First-principles data

vdW-DF-C09 gives the (010) facet of AgAl3 (space group R-3m, rhombohedral) (4.3 Å film) (remark: doubtful: it includes the strain energy of another functional's geometry) a surface energy of 1.32 J/m2.
PBE+rVV10L gives the (110) facet of AuIn (space group P4/mmm, tetragonal) (8.0 Å film) (remark: doubtful: it includes the strain energy of another functional's geometry) a surface energy of 0.59 J/m2.
DFT-PBE gives the (110) facet of orthorhombic chromium(III) vanadate (space group Cmcm, orthorhombic) (9.2 Å film) (remark: doubtful: it includes the strain energy of another functional's geometry) a surface energy of 1.42 J/m2.
DFT-PBEsol gives the (010) surface of TiMo2 (space group Fmmm) (11.4 Å film) (remark: doubtful: it includes the strain energy of another functional's geometry) a surface energy of 2.64 J/m2.
DFT (LDA) gives the (10-10) surface of NbSiC2 (space group P63mc) (8.2 Å film) a surface energy of 1.80 J/m2.
DFT-PBEsol gives the (001) facet of Th2CeO6 (space group Immm, orthorhombic) (11.7 Å film) a surface energy of 1.32 J/m2.
DFT-PBE predicts that the (11-20) surface of Cd2SeTe (space group R3m) (4.5 Å film) has a surface energy of 0.17 J/m2.
EAM (force field) predicts that the (111) surface of Au (space group Fm-3m) (9.3 Å film) has a surface energy of 1.20 J/m2. Experiment gives Au (fcc, Fm-3m) a mean surface energy of 1.4 J/m² (solid surface tension).
MACE-MPA-0 (machine-learned potential) predicts that the (11-20) facet of PbSnSe2 (space group R-3m, rhombohedral) (8.5 Å film) has a surface energy of 0.18 J/m2.
MEAM (force field) gives the (100) facet of NiCu (space group C2/m, monoclinic) (8.1 Å film) a surface energy of 1.33 J/m2.
DFT-PBE predicts that the (110) surface of RuNiAl2 (space group P4/mmm) (4.2 Å film) has a surface energy of 2.03 J/m2.
DFT-PBEsol gives the (10-11) surface of hcp Sc (space group P63/mmc) (5.0 Å film) a surface energy of 1.29 J/m2.